According to RPBE//r2SCAN+rVV10, the removal of one surface atom as TiF4(g) on initially bare TiN(100), after replacing 8.4 N per nm² by 3 F each (lateral cell area of 0.71 nm²) (remark: not checked against measurements; a rebuilt layer, which a real surface needn't reach; an upper bound) has a removal energy at the easiest site found, with any ligands taken from the surface of 0.50 eV. At the harmonic transition-state theory on rev-vdW-DF2 level, the reaction CHCHCHCC* → CHCHCH* + C2* on Si-terminated CoSi2(111) (remark: this method missed its lab check on barriers) shows a log10 of the forward rate constant in s⁻¹ at 200 °C of 0.9, a log10 of the forward rate constant in s⁻¹ at 300 °C of 3.1, a log10 of the forward rate constant in s⁻¹ at 400 °C of 4.6 and a base-10 logarithm of the per-site reverse rate constant in s⁻¹ at 300 °C and unit coverages of 7.3. At the DD-PBE0 level, (O2)_i in amorphous In–Ga–Zn–O (In:Ga:Zn = 2:1:1) (adjacent to a void, where the 0 charge state is a spin-triplet O2 molecule with one O coordinated to Zn at 2.43 Å and the other to no cation) (remark: a learned potential made the glass; not checked against measurements, and a related check on crystals missed; one site in one model) shows an Ec − ε(0/2-) of 0.84 eV, an Ec − ε(0/-) of 0.48 eV and an Ec − ε(-/2-) of 1.20 eV. According to transition-state theory on HSE06-D3(BJ)//r2SCAN+rVV10, the reaction O-H* + Hf(NMe2)4 → O-Hf(NMe2)3* + HNMe2 (Hf(NMe2)4 = tetrakis(dimethylamido)hafnium) on amorphous Ta2O5 surface with an OH density of 4.7 nm⁻² (surface cell area 1.27 nm², p = 10 Pa) (remark: r2SCAN+rVV10 missed its lab check on sticking probabilities; an upper limit; no saddle was found; one patch of a glass that a learned potential made; the slab has a lower form; with estimated vibrations) has a decadic logarithm of the reaction probability per incident molecule at 250 °C of 0.0. At the r2SCAN-D4//ωB97X-D3(BJ) level, Cl atom loss from gaseous NbOCl2 to form NbOCl (remark: not checked against measurements) shows a D_0 of 4.90 eV. At the r²SCAN level, an O atom (bonded to 1 In and 2 Ga; 2.60 Å from the defect) at an O vacancy holding one H (charge -1; as H on metal; the missing O was bonded to 1 In, 1 Ga and 2 Zn; nearest metals Zn at 1.6 Å, In at 2.0 Å, In at 2.2 Å, Zn at 2.3 Å and Ga at 3.0 Å) in amorphous In-Ga-Zn-O (In:Ga:Zn = 4:2:3) (remark: not checked against measurements; a learned potential made the glass; it may ionize in a larger cell; metals trap two of the electrons, and in HSE06 such forms are almost never as stable as charge +1; without the cell's charged background, about 0.2 eV higher per unit of positive charge; with the core hole its sign may differ) shows an O 1s binding energy shift without final-state effects, relative to the O average in the defect-free film of 0.24 eV and a ΔEB(O 1s, initial state) with respect to the same site in the defect-free cell of -0.17 eV. According to RPBE, hcp Zr (20-25)[1-210] symmetric tilt grain boundary (remark: not checked against measurements; the work of separation may be too high; may depend on the cell's size) has a work of separation of the interface of 2.74 J/m^2. According to HSE06 on r2SCAN geometries, an In atom (bonded to 6 O; 3.64 Å from the defect) at interstitial H (charge -1; as a hydroxyl; nearest metals Zn at 2.0 Å, In at 2.4 Å, In at 2.7 Å, In at 2.7 Å and In at 3.0 Å) in amorphous In-Zn oxide (In:Zn = 1:1) (remark: such values missed their lab check, which had only other elements; a learned potential made the glass; metals trap two of the electrons, and in HSE06 such forms are almost never as stable as charge +1) has a ¹¹⁵In NMR quadrupolar coupling parameter C_Q of -128 MHz. At the B3LYP-D4/C-PCM with 12 explicit outer waters level, [Zn(C2H3N3)(H2O)5]²⁺(aq) (octahedral, singlet, ligand bound by 1 ring N, protonated at ring N; ligand, in any protonation state: 1,2,3-triazole) shows an average Zn–N bond distance to the ligand ring of 2.145 angstrom, a Zn–water bond distance (avg.) of 2.159 angstrom, a hydrogen-bond number NHB (donor: solute, acceptor: outer waters) of 11 and a number of H-bonds accepted from outer-shell waters of 4. According to ωB97M-V//ωB97X-D3(BJ), gaseous Ni(EtCp)F⁺ (cation of: (ethylcyclopentadienyl)fluoronickel) (remark: spin-contaminated) has a ground-state 2S + 1 value of 2. At the r2SCAN+rVV10 level, m-phase HfO2 (P21/c) containing lanthanum at 6.25% and niobium at 6.25% of all cations (in-plane lattice fixed to the polar phase's (001) plane at -2% biaxial strain, most stable orientation of this phase, one Hf28La2Nb2O64 special quasirandom structure) (remark: not checked against measurements) shows a smallest of the three pseudocubic lattice parameters of 4.957 angstrom, a bpc (apc ≤ bpc ≤ cpc) of 5.152 angstrom and a pseudocubic long-axis length of 5.363 angstrom. At the PBE0-D3(BJ) level, the gas-phase reaction InMe2(iPr-amd) → InMe2 + iPr-amd (iPr-amd: N,N'-diisopropylacetamidinato) shows a shortest In-N distance to the leaving ligand in the reactant of 2.225 angstrom, a r_max(In–N), leaving ligand, reactant of 2.228 angstrom, a total Mayer-Wiberg bond order to the leaving ligand of 0.96, a net Bader charge on the leaving group in the reactant of -0.59 e and an electronic dissociation energy to frozen fragments of 396 kJ mol⁻¹. According to RPBE//rev-vdW-DF2, the decomposition of adsorbed Si(CH3)(OC(CH3)(CHC(CH3)(O))) to adsorbed SiOC(CH3)(CHC(CH3)(O)) and adsorbed CH3 on Ru(0001) (remark: not checked against measurements) has a reaction energy at infinite separation of the adsorbed species of 0.60 eV. At the r²SCAN level, an unsupported (100) film with a thickness of 1.82 nm, made of tantalum metal [No. 229] (11 monolayers) shows a g(EF), electronic density of states per atom at the Fermi level of 1.11 states/(eV atom). According to scalar-relativistic r2SCAN, an isolated pair of neutral Hg and Tl atoms (lowest electronic state found) has an energy of the second-lowest electron configuration found relative to the lowest at r = 2.6 Å of 0.61 eV and an energy of the second-lowest electron configuration found relative to the lowest at r = 2.8 Å of 0.42 eV. At the PBE0-D3(BJ)//ωB97X-D3(BJ) level, dissociative electron attachment to gas-phase CHF2Cl yielding CF2Cl⁻ + H (remark: not checked against measurements) shows a thermodynamic threshold energy at 0 K of 2.31 eV.